| Formula | Space group | Case | Functional | Electron affinity [eV] |
|---|---|---|---|---|
| Al3P2As | Imm2 | (010) surface plane, slab thickness = 5.9 Å | HSE06@PBE | 4.97 |